monoclinic HfO2 (P21/c), C on O's site next to Ca on Hf's site, charge -1, spin 1/2, on the O site with 3 Hf at a mean 2.08 Å, about C1 symmetry, nucleus: Hf with 6 O at 2.03 to 2.28 Å and 1 C at 2.22 Å, 2.22 Å from the atom with the most spin
functional: DD-PBE0 on HSE06 geometries
atomic spin population (Voronoi partitioning): 0.015 electrons

conversion of adsorbed Rh(cod) and adsorbed O into adsorbed Rh and adsorbed cyclo[CH(O)CH₂CH₂CHCHCH₂CH₂CH] on rhodium(100), cod: 1,5-cyclooctadiene
functional: RPBE//rev-vdW-DF2
remark: this method puts whole depositions too far uphill
reaction energy with each species adsorbed separately: 1.46 eV

the aqueous cleavage of the Si-O bond of SiF3-OH by H3PO4, 3 further explicit waters, etchant at 1 mol/L, associative path
functional: r²SCAN-D4/SMD//B3LYP-D4
remark: this method missed its lab check; rough, as its top isn't a saddle
ΔG‡(25 °C, largest rise from reactants or any earlier minimum): 36.6 kJ mol⁻¹
log10 of the Eyring rate constant per bond (s⁻¹) at 25 °C and 1 M etchant: 6.4

Ge (Fd-3m), interstitial Li at the perfect screw dislocation, Burgers vector 1/2⟨110⟩, line along ⟨110⟩, core structure: glide set, reconstructed with a double period, one defect per 16.1 Å of line
functional: r2SCAN
nearest-neighbor distance of Li in bulk, q = +1: 2.54 Å
Löwdin charge of Li in the bulk, charge state +1: 0.75 e

α-Al₂O₃ (R3̄c), defect pair of a chlorine-for-oxygen substitution and a germanium-for-aluminum substitution, charge +1, spin 1/2, about C1 symmetry, nucleus: O with 1 Ge at 1.83 Å and 3 Al at 1.85 to 2.02 Å, 1.83 Å from the atom with the most spin
functional: DD-PBE0 on HSE06 geometries
remark: this charge is never the stable one
a_iso(¹⁷O): -113 MHz
anisotropic ¹⁷O hyperfine coupling constant b (A∥ = a + 2b): -19.5 MHz
atomic spin population (Voronoi partitioning): 0.108 electrons

the reaction RuHCl(CO)3* + H* → RuCl(CO)3* + H2* on Al/Ru-terminated RuAl(110)
functional: r²SCAN+rVV10//rev-vdW-DF2
remark: this method puts whole depositions too far uphill; the slab's lower magnetic state isn't used
reaction energy with each species adsorbed separately: 0.03 eV

IrAl (Pm3̄m), suspended 2 nm diameter [111]-oriented nanowire, wire stoichiometry Al₆₁Ir₆₁, 122 atoms in the 1D unit cell
functional: r2SCAN
remark: this method missed its lab check on elements' work functions
WF: 4.99 eV

WNi₄ (I4/m)
functional: RPBE
remark: not checked against measurements
λ_e-ph: 0.223
λ_tr (∥ a): 0.271
transport EPC constant λ_tr (c axis): 0.278
logarithmic mean phonon energy, ω_log: 20.3 meV

ordered Hf₀.₅Zr₀.₅O₂ (Pc), defect pair of a tungsten-for-hafnium substitution and an oxygen monovacancy, polar orthorhombic phase, Hf and Zr in alternate (001) planes, charge +3, spin 1/2, on the O site with 2 Hf and 2 Zr at a mean 2.19 Å, about C1 symmetry, nucleus: O with 1 W at 1.81 Å, 1 Hf at 2.38 Å and 1 Zr at 2.40 Å, 1.81 Å from the atom with the most spin
functional: r²SCAN on HSE06 geometries
atomic spin population (Voronoi partitioning): -0.008 electrons

ZnTe (F4̄3m), zinc monovacancy, lowest-energy configuration for each charge state
functional: HSE06
remark: not checked against measurements
change in charged-state formation energy at E_F = VBM, q = -1, hydrostatic ΔV/V = -1.5%: -81 meV
change in charged-state formation energy at E_F = VBM, q = -1, hydrostatic ΔV/V = +1.5%: 62 meV
change in defect formation energy at -2% biaxial strain in the (001) plane, most favorable orientation, charge state -1, Fermi level at the VBM: -229 meV
strain-induced shift in formation energy for the lowest-energy defect orientation, uniaxial stress along [110], -1% strain, q = -1, E_F = E_VBM: -104 meV
strain-induced shift in formation energy for the lowest-energy defect orientation, uniaxial stress along [110], +1% strain, q = -1, E_F = E_VBM: -21 meV

(0001) surface of β-Si₃N₄ with 6.0 NH₂ nm⁻² and 6.0 NH nm⁻², etch step (*N)2Si(OH)2 + H2O(g) + NH3(g) → (*N)Si(OH)3 + *NH + NH3(g) (H2O breaking the Si-N back bond, with NH3 as the proton's relay; once the site has reacted with 1 H2O; the site also has a dative bond to *NH2), periodic surface cell, 1.50 nm² in area
functional: ωB97M-V//r²SCAN+rVV10 with a CCSD(T) cluster correction
remark: r2SCAN+rVV10 missed its lab check on barriers; a barrierless path may exist; a higher saddle may lie on the way; a lower path may exist; other bonds change too; the saddle covers only a later part of the step; the saddle covers only part of the step
reverse barrier from the adsorbed products: 3.74 eV

an extra W atom in amorphous GeSe, charge +6, Fermi level at mid-gap, mean over cells' lowest sites
functional: PBEsol on r²SCAN geometries
remark: not checked against measurements; a learned potential made the glass
insertion energy relative to bulk W: 3.54 eV
solution energy relative to a free W atom: -5.60 eV